First-principles data

crystal & space group & case & functional & remark & result \\
\hline
CdHg2Te2Se & Cmc2_1 & electrons in the conduction band & r²SCAN with spin–orbit coupling & The undoped crystal's own electrons and holes change the coefficient by 10 μV/K or more up to 10¹⁸ per cm³ at 300 K, up to 10¹⁸ at 600 K and up to 10¹⁹ at 900 K, and the second set's often at heavier doping and lower temperature too. Those values hang on the gap, and on giving electrons and holes the same relaxation time. r2SCAN can close a real gap. HSE06 gives these bands a gap of 0.25 eV & Seebeck coefficient at 900 K (doping 1e+18 per cm³) -82 μV/K; Seebeck coefficient at 900 K (doping 1e+19 per cm³) -94 μV/K \\
GaLaO3 & Pm-3m & electrons in the conduction band & HSE06 with spin–orbit coupling & - & Seebeck coefficient at 900 K (doping 1e+18 per cm³) -603 μV/K; Seebeck coefficient at 900 K (doping 1e+19 per cm³) -406 μV/K; Seebeck coefficient at 900 K (doping 1e+20 per cm³) -215 μV/K; Seebeck coefficient at 900 K (doping 1e+21 per cm³) -68 μV/K \\
GaZn2AsO6 & C2/c & positive charge carriers (holes) & r²SCAN with spin–orbit coupling & - & Seebeck coefficient at 900 K (doping 1e+18 per cm³) 886 μV/K; Seebeck coefficient at 900 K (doping 1e+19 per cm³) 688 μV/K; Seebeck coefficient at 900 K (doping 1e+20 per cm³) 489 μV/K; Seebeck coefficient at 900 K (doping 1e+21 per cm³) 292 μV/K \\
Ba2Cu2ZrS5 & C2/m & holes & HSE06 with spin–orbit coupling & - & Seebeck coefficient at 900 K (doping 1e+18 per cm³) 501 μV/K; Seebeck coefficient at 900 K (doping 1e+19 per cm³) 494 μV/K; Seebeck coefficient at 900 K (doping 1e+20 per cm³) 304 μV/K; Seebeck coefficient at 900 K (doping 1e+21 per cm³) 135 μV/K \\
ordered Mg0.5Cd0.5Te & P3m1 & electrons in the conduction band & HSE06 with spin–orbit coupling & - & Seebeck coefficient at 900 K (doping 1e+18 per cm³) -394 μV/K; Seebeck coefficient at 900 K (doping 1e+19 per cm³) -206 μV/K; Seebeck coefficient at 900 K (doping 1e+20 per cm³) -74 μV/K \\
Ta2BaO6 & Pbam & positive charge carriers (holes) & HSE06 with spin–orbit coupling & - & Seebeck coefficient at 900 K (doping 1e+18 per cm³) 799 μV/K; Seebeck coefficient at 900 K (doping 1e+19 per cm³) 601 μV/K; Seebeck coefficient at 900 K (doping 1e+20 per cm³) 403 μV/K; Seebeck coefficient at 900 K (doping 1e+21 per cm³) 210 μV/K \\
HgAg2SiSe4 & I-42m & positive charge carriers (holes) & r²SCAN with spin–orbit coupling & The undoped crystal's own electrons and holes change the coefficient by 10 μV/K or more up to 10¹⁹ per cm³ at 600 K and up to 10²⁰ at 900 K, and the second set's often at heavier doping and lower temperature too. Those values, of which some even have their sign reversed, hang on the gap, and on giving electrons and holes the same relaxation time. r2SCAN usually makes a gap too narrow. HSE06 gives these bands a gap of 0.94 eV & Seebeck coefficient at 900 K (doping 1e+18 per cm³) -131 μV/K; Seebeck coefficient at 900 K (doping 1e+19 per cm³) 34 μV/K; Seebeck coefficient at 900 K (doping 1e+20 per cm³) 322 μV/K; Seebeck coefficient at 900 K (doping 1e+21 per cm³) 162 μV/K \\
fluoro-tremolite Mg5Ca2Si8O22F2 & - & positive charge carriers (holes) & HSE06 with spin–orbit coupling & - & Seebeck coefficient at 900 K (doping 1e+18 per cm³) 773 μV/K; Seebeck coefficient at 900 K (doping 1e+19 per cm³) 575 μV/K; Seebeck coefficient at 900 K (doping 1e+20 per cm³) 376 μV/K; Seebeck coefficient at 900 K (doping 1e+21 per cm³) 178 μV/K \\
Ca2AsI & R-3m & positive charge carriers (holes) & r²SCAN with spin–orbit coupling & - & Seebeck coefficient at 900 K (doping 1e+18 per cm³) 763 μV/K; Seebeck coefficient at 900 K (doping 1e+19 per cm³) 565 μV/K; Seebeck coefficient at 900 K (doping 1e+20 per cm³) 373 μV/K; Seebeck coefficient at 900 K (doping 1e+21 per cm³) 210 μV/K \\
C6H6CdINO3 & P-1 & positive charge carriers (holes) & HSE06 with spin–orbit coupling & The holes are so heavy that they may hop rather than move in bands, which the calculation assumes & Seebeck coefficient at 900 K (doping 1e+18 per cm³) 758 μV/K; Seebeck coefficient at 900 K (doping 1e+19 per cm³) 560 μV/K; Seebeck coefficient at 900 K (doping 1e+20 per cm³) 360 μV/K; Seebeck coefficient at 900 K (doping 1e+21 per cm³) 156 μV/K \\
half-Heusler RhHfSb & - & positive charge carriers (holes) & r²SCAN with spin–orbit coupling & The undoped crystal's own electrons and holes change the coefficient by 10 μV/K or more up to 10¹⁸ per cm³ at 900 K, and the second set's often at heavier doping and lower temperature too. Those values hang on the gap, and on giving electrons and holes the same relaxation time. HSE06 gives these bands a gap of 1.44 eV & Seebeck coefficient at 900 K (doping 1e+18 per cm³) 668 μV/K; Seebeck coefficient at 900 K (doping 1e+19 per cm³) 500 μV/K; Seebeck coefficient at 900 K (doping 1e+20 per cm³) 305 μV/K; Seebeck coefficient at 900 K (doping 1e+21 per cm³) 132 μV/K \\
Ta2La3N5Se2 & I4/mmm & electrons in the conduction band & HSE06 with spin–orbit coupling & - & Seebeck coefficient at 900 K (doping 1e+18 per cm³) -372 μV/K; Seebeck coefficient at 900 K (doping 1e+19 per cm³) -292 μV/K; Seebeck coefficient at 900 K (doping 1e+20 per cm³) -112 μV/K \\
Ca3Si2O7 & Ima2 & electrons & r²SCAN with spin–orbit coupling & - & Seebeck coefficient at 900 K (doping 1e+18 per cm³) -551 μV/K; Seebeck coefficient at 900 K (doping 1e+19 per cm³) -354 μV/K; Seebeck coefficient at 900 K (doping 1e+20 per cm³) -168 μV/K \\
Ca3Te2Se & Immm & electrons in the conduction band & r²SCAN with spin–orbit coupling & - & Seebeck coefficient at 900 K (doping 1e+18 per cm³) -633 μV/K; Seebeck coefficient at 900 K (doping 1e+19 per cm³) -435 μV/K; Seebeck coefficient at 900 K (doping 1e+20 per cm³) -242 μV/K; Seebeck coefficient at 900 K (doping 1e+21 per cm³) -86 μV/K \\
TiAg2F6 & P4_2/mnm & electrons in the conduction band & r²SCAN with spin–orbit coupling & The electrons are so heavy that they may hop rather than move in bands, which the calculation assumes & Seebeck coefficient at 900 K (doping 1e+18 per cm³) -837 μV/K; Seebeck coefficient at 900 K (doping 1e+19 per cm³) -639 μV/K; Seebeck coefficient at 900 K (doping 1e+20 per cm³) -441 μV/K; Seebeck coefficient at 900 K (doping 1e+21 per cm³) -243 μV/K \\
PdNdAs & P6_3/mmc & positive charge carriers (holes) & r²SCAN with spin–orbit coupling & The undoped crystal's own electrons and holes change the coefficient by 10 μV/K or more up to 10²⁰ per cm³ at 300 K, up to 10²¹ at 600 K and up to 10²¹ at 900 K, and the second set's often at heavier doping and lower temperature too. Those values, of which some even have their sign reversed, hang on the overlap, and on giving electrons and holes the same relaxation time. r2SCAN can close a real gap. In the DFT code and without spin-orbit coupling, HSE06 gives these bands no gap & Seebeck coefficient at 900 K (doping 1e+18 per cm³) -15 μV/K; Seebeck coefficient at 900 K (doping 1e+19 per cm³) -14 μV/K; Seebeck coefficient at 900 K (doping 1e+20 per cm³) -12 μV/K; Seebeck coefficient at 900 K (doping 1e+21 per cm³) 16 μV/K \\